First-principles data

With PBE0, we obtain for a hafnium-on-aluminum substitution complexed with a zirconium-on-aluminum substitution in α-Al₂O₃ (R3̄c) (remark: some electrons of Hf_Al–Zr_Al(-3) may be the host's own; some electrons of Hf_Al(-2) may be the host's own) a complex binding energy for (Hf(Al)–Zr(Al))′′′ from Hf(Al)′′ + Zr(Al)′ (positive = bound) of 1.82 eV.
With HSE06, we obtain for an aluminum-on-hafnium substitution complexed with a tantalum-on-hafnium substitution in monoclinic HfO₂ (P2₁/c) a complex binding energy for EF = Ev + Eg/2 (positive = bound) of 0.41 eV, a complex binding energy for n-type limit, EF = Ec (positive = bound) of -0.08 eV and a complex binding energy for neutral defects (positive = bound) of 4.13 eV.
Calculations on W on Hf's site next to Y on Hf's site in HfZrO4 (Pc) (an ordered alloy) with r2SCAN yield a complex binding energy for (W(Hf)–Y(Hf))• from W(Hf)•• + Y(Hf)′ (positive = bound) of 0.42 eV, a complex binding energy for (W(Hf)–Y(Hf))× from W(Hf)• + Y(Hf)′ (positive = bound) of 0.24 eV, a complex binding energy for (W(Hf)–Y(Hf))′ from W(Hf)× + Y(Hf)′ (positive = bound) of 0.01 eV and a complex binding energy for (W(Hf)–Y(Hf))′′ from W(Hf)′ + Y(Hf)′ (positive = bound) of -0.09 eV.
Calculations on fluorine at an interstitial site complexed with fluorine at an interstitial site in alpha-quartz SiO₂ with HSE06 (remark: F_i can rearrange into a lower defect) yield a complex binding energy for (Fᵢ–Fᵢ)′′ from Fᵢ′ + Fᵢ′ (positive = bound) of -0.39 eV.
With HSE06, we obtain for a carbon-on-oxygen substitution complexed with a titanium-on-gallium substitution in β-Ga₂O₃ (remark: C_O–Ti_Ga(+6) has rearranged away from the named sites; C_O–Ti_Ga(+6) may not be converged; the host may rearrange around C_O–Ti_Ga(+6); C_O(+5) may not be converged) a complex binding energy for (C(O)–Ti(Ga))•••••• from C(O)••••• + Ti(Ga)• (positive = bound) of -1.39 eV.
Calculations on a calcium-on-zirconium substitution complexed with a tantalum-on-zirconium substitution in baddeleyite (ZrO₂) with HSE06 (remark: the host may rearrange around Ca_Zr–Ta_Zr(+1); the host may rearrange around Ca_Zr(0)) yield a complex binding energy for (Ca(Zr)–Ta(Zr))• from Ca(Zr)× + Ta(Zr)• (positive = bound) of 0.18 eV.
Calculations on a missing silicon atom complexed with oxygen at an interstitial site in beta-Si₃N₄ with HSE06 (remark: the host may rearrange around v_Si–O_i(-5); v_Si–O_i(-5) may not be converged; v_Si–O_i can rearrange into a lower defect; v_Si can rearrange into a lower defect; the host may rearrange around O_i(-2)) yield a complex binding energy for (v(Si)–Oᵢ)′′′′′ from v(Si)′′′ + Oᵢ′′ (positive = bound) of -1.02 eV.
Calculations on an oxygen-on-carbon substitution complexed with an oxygen-on-carbon substitution in β-SiC with HSE06 yield a complex binding energy for (O(C)–O(C))•••• from O(C)•• + O(C)•• (positive = bound) of -1.60 eV and a complex binding energy for (O(C)–O(C))•• from O(C)• + O(C)• (positive = bound) of 0.75 eV.